According to PBEsol, the band of the N-H stretch of hydrogen-bonded NH2 bonded to Mo (one mode per cell) at the reacting site after the step O-MoOCl3* + NH3 → O-MoOCl2(NH2)* + HCl (earlier: MoOCl4 binds at O-H and loses Cl as HCl) on α-cristobalite SiO₂(101) surface with 4.9 single silanol groups per nm² (slab model with a cell area of 1.6 nm²) (remark: such values missed their lab check in r2SCAN+rVV10; the product may have lower forms) has a harm. freq. of 3119 1/cm.